DFT results

DFT (PBEsol) run on monoclinic HfO2 (P21/c) finished: ΔE vs. fluorite phase = -69.45 meV atom⁻¹
optB86b-vdW run on rutile vanadium dioxide (remark: doubtful: it includes the strain energy of another functional's geometry) finished: ΔE vs. fluorite phase = -298.4 meV atom⁻¹